Simulation summary

Task: estimate the DFT-r2SCAN result for a Vac(Se)[0] center in MoCu₃Se₄ [#215] (32-atom cell, from the pure elements).
Answer: ΔEf 2.98 eV